[DFT (r2SCAN)] Tm5Al2Si [Fmmm]: density = 8.03 g cm⁻³, energy relative to competing phases = 41 meV atom⁻¹, density of states at the Fermi energy = 0.56 per eV per atom
[r2SCAN+rVV10] Ca2SbI [R-3m]: magnetic moment = 0.00 μ_B/atom
[r2SCAN+rVV10] Y3AgRh2Te4 [I-42d]: G = 38.9 GPa, Young's modulus (Y) = 101 GPa
[a fit to the RPA's screening (on r2SCAN's bands)] K4BeP2 [R-3m]: range-separation parameter = 1.09 Å⁻¹
[PET-OMat, harmonic, on a structure that the potential relaxed and DFT didn't] Co3(PO4)2(OH)2 [P-1]: wavenumber of the lowest-lying q = 0 optical phonon computed with an ML potential (negative for an unstable mode) = 130 cm^-1, maximum phonon frequency at Γ from a machine-learned interatomic potential (no NAC) = 3232 cm^-1, lowest phonon frequency at cell-doubling wavevectors from a machine-learning potential (negative if imaginary) = 86 cm^-1, frequency of the most unstable phonon mode with a machine-learned interatomic potential (negative, or 0 if all modes are stable) = 0 cm^-1, maximum phonon frequency (machine-learning potential) = 3247 cm^-1, average phonon frequency from a machine-learning interatomic potential = 610 cm^-1
[DFT (r2SCAN)] Li3BiO4 [C2/m]: average volume per atom = 10.2 Å^3/atom
[DFT (r2SCAN)] Rb2Pd3F12 [P-4]: density = 4.25 g cm⁻³, energy relative to competing phases = 111 meV atom⁻¹, E_coh = 3.26 eV/atom, density of states at the Fermi energy = 0.25 per eV per atom
[DFT-PBE] RbSbF6 [Cmcm]: density = 2.17 g cm⁻³, energy relative to competing phases = 12 meV atom⁻¹, E_coh = 3.84 eV/atom
[DFT (r2SCAN)] PbSb2O6-type NiSb2O6: magnetic moment = 0.00 μ_B/atom
[r2SCAN+rVV10] AgRhS2 [R-3m]: density = 5.99 g cm⁻³, energy relative to competing phases = -5 meV atom⁻¹, E_coh = 4.24 eV/atom
[DFT-PBE] LiCu3O2 [Ibam]: density = 5.58 g cm⁻³, energy relative to competing phases = -8 meV atom⁻¹, E_coh = 3.87 eV/atom
[hybrid DFT (HSE06)] Y2HgTe4 [Pm]: computed E_gap = 1.26 eV
[r2SCAN+D3] RbCH4(HF2) [Cmc21]: average volume per atom = 10.9 Å^3/atom
[PBEsol, at 300 K with vibrations] RbNa2HoBr6 [C2]: PBEsol volume at 300 K including vibrational effects = 38.17 Å^3/atom
[r2SCAN+rVV10] GaSi4P [P3m1]: density = 2.93 g cm⁻³, energy relative to competing phases = 22 meV atom⁻¹, E_coh = 4.46 eV/atom
[r2SCAN+U] ZnFeCrO4 spinel [Imma]: average volume per atom = 10.5 Å^3/atom